Within r2SCAN, Ti₂B₃ (titanium boride) [No. 63] is found to have a high-frequency edge of the phonon DOS of 883 cm-1, an arithmetic mean of the phonon frequencies of 504 cm-1, a T_D derived from the average phonon frequency of 966 K, a width of the widest forbidden frequency range between phonon bands of 76 cm-1, a vibrational energy at 0 K of 93.6 meV atom⁻¹ and a specific heat at constant volume at 298 K of 0.611 J/g·K.

Within HSE06, ErAgW2O8 [C2/m] is found to have a high-frequency dielectric constant ε_∞ of 4.22, a refractive index of 2.05, an optical birefringence of 0.098, an optical reflectivity at photon energies below E_g of 0.119 and an α_e of 18.5 Å³ per formula unit.